{"compound": "amorphous Al2O3 surface bearing 7.2 OH groups per nm²", "system": "reaction O-[C6H15Si]* + MoO2Cl2 → O-MoOCl2(O[C6H15Si])* at a full inhibitor layer of butyl(dimethylamino)dimethylsilane (bound by SiMe2(nBu)(NMe2) + H* → SiC6H15* + C2H7N; 2.7 per nm²), 1.11 nm² surface unit cell", "method": "HSE06-D3(BJ)//r²SCAN+rVV10", "remark": "not checked against measurements; one patch of a glass that a learned potential made; the slab has a lower form", "adsorbed-product state energy with respect to the isolated reactants [eV]": -0.79}
{"compound": "TiHNF_ad → TiHF_ad + N_ad on TiN(100) (mixed N and Ti termination)", "method": "RPBE//rev-vdW-DF2", "remark": "this method puts whole depositions too far uphill", "energy change of the surface reaction, each species adsorbed on its own [eV]": 2.93}
{"compound": "pristine Ru(0001)", "system": "reaction RuO4 → RuO3* + O* at a full inhibitor layer of pivalic acid (bound by tBuCOOH → C5H9O2* + ½ H2; 3.8 per nm²), less one molecule per cell,, 1.57 nm² surface unit cell", "method": "rev-vdW-DF2//r²SCAN+rVV10", "remark": "not checked against measurements; other bonds change too", "adsorbed-product state energy with respect to the isolated reactants [eV]": -4.77}
{"compound": "dissociation of adsorbed O2 into 2 O adatoms on Rh(111) at a Cp coverage of 1.9 nm⁻²", "system": "1.57 nm² surface supercell", "method": "rev-vdW-DF2", "remark": "not checked against measurements", "energy change of the surface reaction, each species adsorbed on its own [eV]": -2.54}
{"compound": "the reaction MoOCl3* + Zn* → MoOCl2* + ZnCl* on Mo(110)", "method": "optB88-vdW//rev-vdW-DF2", "remark": "this method puts whole depositions too far uphill", "energy change of the surface reaction, each species adsorbed on its own [eV]": 0.20}
{"compound": "the reaction SiClF2* → SiF2* + Cl* on Si-terminated C49-TiSi2(021) (axes a < c < b)", "method": "r²SCAN+rVV10//rev-vdW-DF2", "remark": "not checked against measurements", "energy change of the surface reaction, each species adsorbed on its own [eV]": -0.51}
{"compound": "splitting of chemisorbed CH2NH into adsorbed CH2N and a hydrogen adatom on Al-terminated RuAl(100)", "method": "rev-vdW-DF2", "remark": "not checked against measurements", "energy change of the surface reaction, each species adsorbed on its own [eV]": 0.29}
{"compound": "W(110) with 0.9×10¹⁴ cm⁻² F adsorbed on the terrace", "system": "etch step *W + *F → WF(g) (the W is an adatom, and takes F from the terrace), surface unit cell of 1.13 nm²", "method": "r²SCAN+rVV10", "remark": "not checked against measurements", "E(adsorbed product, lowest form found) − E(reactant state) [eV]": -0.67}
{"compound": "the reaction cyclo[C(CH2CH3)(SiCl3)CHCHCHCH]* → cyclo[C(CH2CH3)(SiCl2)CHCHCHCH]* + Cl* on Ni-terminated δ-Ni2Si(100) (axes b < a < c)", "method": "rev-vdW-DF2", "remark": "not checked against measurements", "energy change of the surface reaction, each species adsorbed on its own [eV]": -1.30}
{"compound": "Si(100)-(2×1) with H-Si-Si-H surface dimers (one H per dimer atom)", "system": "reaction Hacac → acac* + H* (by O-H scission, opening one of the surface's Si-Si bonds; Hacac = acetylacetone (enol)), 1.18 nm² surface unit cell", "method": "rev-vdW-DF2//r²SCAN+rVV10", "remark": "not checked against measurements", "reaction energy from the separated reactants to the adsorbed products, with the surface annealed [eV]": -0.51}
{"compound": "hydroxylated monoclinic ZrO2(-111) with 4.5 bridging OH nm⁻²", "system": "reaction O-H* + Hf(NMe2)4 → O-Hf(NMe2)3* + HNMe2 (Hf(NMe2)4 = tetrakis(dimethylamido)hafnium) at a full inhibitor layer of butylphosphonic acid (bound by BuPO3H2 + OH* → PC4H10O3* + H2O; 4.5 per nm²), less one molecule per cell,, 1.33 nm² surface unit cell", "method": "ωB97M-V//r²SCAN+rVV10", "remark": "not checked against measurements; the reference layer relaxed to a lower form; the separated products may be too high", "overall reaction energy, separated reactants to separated products [eV]": 0.37}
{"compound": "the reaction SiHCl2* → SiCl2* + H* on Ru/Si-terminated CsCl-type RuSi(110)", "method": "rev-vdW-DF2", "remark": "not checked against measurements", "energy change of the surface reaction, each species adsorbed on its own [eV]": 0.14}